DFT-HSE06 gives LaZnAl [P-6m2] a mean atomic volume of 24.1 Å³/atom. optB88-vdW gives WIrTiAl [F-43m] (remark: without LO-TO splitting) a maximum zone-center phonon frequency (no LO-TO splitting) of 308 1/cm. MVS predicts that PtCoNi₂Si₂ [P4mm] (on the lattice of PtPdNi2Si2) has a net magnetization of 0.13 μB/atom. DFT-PBEsol predicts that Ge₃Si₆C [Cm] has a G_H of 64.55 GPa, a Hill-averaged Young's modulus of 158.1 GPa, a Poisson's ratio ν_H in the Hill approximation of 0.224, an empirically estimated Vickers hardness of 9.746 GPa, an isotropic aggregate V_P of 7.162 km/s and a shear sound speed (polycrystalline) of 4.269 km/s. MACE-MPA-0 (machine-learned potential) gives MgHgTh₂N₄ [Pmm2] a formation enthalpy of -0.93 eV atom⁻¹. DFT-PBEsol gives SrRuIrSe6 [P312] a lowest zone-center optical phonon frequency (negative if imaginary) of -58.21 1/cm. r2SCAN+D3(BJ) predicts that Cu₂Si [Immm] has a formation enthalpy of 0.01 eV atom⁻¹. evGW@r2SCAN gives BP [Fmm2] a theoretical bandgap energy of 0.74 eV. In experiments on BP (adamantine, F-43m), the band gap is 2.0 eV (300 K). HISS gives Ba₄GeP [P4/mmm] (+5.4% shear strain between [110] and [001]) an average DOS within approximately ±0.2 eV of the Fermi level of 0.546 states/eV per atom, an E_strain of 3.192 meV per atom and a shear stress τ of 0.473 GPa. DFT-HSE06 predicts that InTaO₄ [Cmmm] (+3% biaxial strain in the (001) plane) has a distance from indium to the furthest atom in its first coordination sphere of 2.321 Å and a strain component in the direction normal to (001) of -1.553 %. PET-OMAD-S (machine-learned potential) predicts that Cs₂Sb₂SSe₃ [P1] has a formation enthalpy of -0.70 eV atom⁻¹. DFT-HSE06 gives Hg₂Ge₂Sb₃As [C2] a mean atomic volume of 29.8 Å³/atom.